Y3Co7Ru2 (space group R-3m) was studied in HSE06 hybrid DFT, where its density of states within about 0.4 eV of the Fermi level equals 0.366 states/eV per atom, its spin polarisation near the Fermi level equals -9.40 % and its largest spin moment on one atom equals 2.169 μB.
orthorhombic Ni$_{3}$HgAlGa (space group Pmmm) (-1% isotropic strain within the (001) plane) was studied in GGA-PBEsol, where its density of states within about 0.4 eV of the Fermi level equals 0.471 states/eV per atom, its energy relative to the unstrained cell equals 1.514 meV/atom and its mean in-plane stress, positive in tension equals -1.906 GPa.
Within DFT-LDA, trigonal Pd$_{2}$AuCuSn$_{4}$ (space group P$\bar{3}$m1) is found to have a density of states within about 0.4 eV of the Fermi level of 0.358 states/eV per atom.
Within rev-vdW-DF2, NbTa3C2 (space group C2/m) is found to have a density of states within about 0.4 eV of the Fermi level of 0.314 states/eV per atom.
trigonal Al$_{3}$B$_{5}$N$_{5}$Sb$_{3}$ (space group P3m1) was studied in SCAN+rVV10, where its density of states within about 0.4 eV of the Fermi level equals 0.334 states/eV per atom.
hexagonal Ti$_{6}$RuTeSe (space group P$\bar{6}$2c) was studied in HSE06 hybrid DFT, where its density of states within about 0.4 eV of the Fermi level equals 0.622 states/eV per atom.
Within r2SCAN meta-GGA, orthorhombic Nb$_{5}$Ir$_{7}$ (space group Pmm2) (uniaxial strain ε = -1.2% along [010]) is found to have a density of states within about 0.4 eV of the Fermi level of 0.776 states/eV per atom, an energy relative to the unstrained cell of 2.541 meV/atom and a uniaxial stress, positive in tension of -4.460 GPa.
tetragonal MgCdRh$_{8}$Zn$_{4}$Ge$_{2}$ (space group I4/mmm) was studied in HISS, where its density of states within about 0.4 eV of the Fermi level equals 0.234 states/eV per atom.